Q: What does r2SCAN ΔSCF on r2SCAN+rVV10 geometries give for a surface Si atom (bonded to Cl and 2 Si, and to O of the adsorbate; 1.9 Å below the adsorbate-free surface's top heavy atom) beside reacted SO2 (inserted into a surface Si-Si bond) on Cl/Si(100)-(2×1) (1 ML, one Cl per dimer atom) (coverage 0.85 per nm²) (remark: its lab check passed, but had no case like this; other products may be lower)?
A: The Si 2p3/2 BE (vs. E_vac of the adsorbate-free surface, one-point calibration to experiment) is 106.58 eV, the Si 2p3/2 binding energy shift relative to the substrate peak is 1.65 eV, the ΔBE_initial(Si 2p3/2) vs. substrate peak is 1.12 eV and the final-state component of the Si 2p3/2 CLS (referenced to the substrate line) is 0.53 eV.